DFT results

HSE06 gives monoclinic Ag2AlBTe2Se2 (C2) (remark: doubtful: it includes the strain energy of another functional's geometry) a ΔH_mix relative to Ag2AlBSe4 (I-4) and Ag2AlBTe4 (I-4) of 12.19 meV/atom.